{"compound": "CdS", "space_group": "P63mc", "method": "LAK", "theoretical min. direct gap [eV]": 1.759, "lab value": "CdS (zincblende, F-43m): band gap 2.4 eV (300 K, direct)"}
{"compound": "2H-silicon carbide", "space_group": "P6₃mc, #186", "system": "initial structure: wurtzite", "method": "Tersoff (force field)", "G_VRH [GPa]": 190.3, "VRH-averaged elastic modulus E [GPa]": 452.0, "second-order elastic constant C11 [GPa]": 505.8, "second-order elastic constant C12 [GPa]": 122.8, "second-order elastic constant C13 [GPa]": 94.48, "second-order elastic constant C33 [GPa]": 534.4, "lab value": "SiC (phase not stated): shear modulus 170 GPa (polycrystal, 298 K), Young's modulus 450 GPa (approximate)"}